Ti2VPtN [P4/mmm], -1% biaxial strain in the (110) plane / PBEsol+DMFT / largest screened d-shell local moment in the paramagnetic phase: 0.627 Bohr magnetons / maximum instantaneous local moment of a d shell: 1.942 Bohr magnetons / QP mass enhancement: 1.518
NbS (niobium sulfide) [P-6m2, No. 187], +1.5% strain applied along the [1-100] axis / PBEsol+DMFT / largest screened d-shell local moment in the paramagnetic phase: 0.121 Bohr magnetons / maximum instantaneous local moment of a d shell: 1.719 Bohr magnetons / QP mass enhancement: 1.123